Calculated properties

According to r2SCAN, Sr3Mg2Zn (space group P4/mmm) has a bulk elastic modulus of 23 GPa.

At the r2SCAN level, rhombohedral LaOF shows a bulk elastic modulus of 119 GPa.

At the r2SCAN level, CoAsTe (space group P2_1/c) shows a bulk elastic modulus of 112 GPa.

According to r2SCAN, Sc8Ge3Se4S (space group R-3m) has a bulk elastic modulus of 84 GPa.

At the r2SCAN level, Er2CoSi2 (space group C2/m) shows a bulk elastic modulus of 107 GPa.

According to r2SCAN, YZrCu4 (space group P4/mmm) has a bulk elastic modulus of 110 GPa.

According to r2SCAN, V4FePt5 (space group P4/mmm) has a bulk elastic modulus of 253 GPa.

According to r2SCAN, Tb2SnS5 (space group Pbam) has a bulk elastic modulus of 85 GPa.

At the r2SCAN level, RhBiAs (space group P2_1/c) shows a bulk elastic modulus of 115 GPa.

At the r2SCAN level, La3Mg4Si4 (space group Immm) shows a bulk elastic modulus of 64 GPa.

At the r2SCAN level, Mg2GeO4 (space group Imma) shows a bulk elastic modulus of 163 GPa. In the lab, Mg2GeO4 (olivine, Pnma) shows a bulk modulus of 120 GPa (single crystal, 298 K, adiabatic).

At the r2SCAN+U level, Mn3O4F2 (space group P-1) shows a bulk elastic modulus of 188 GPa.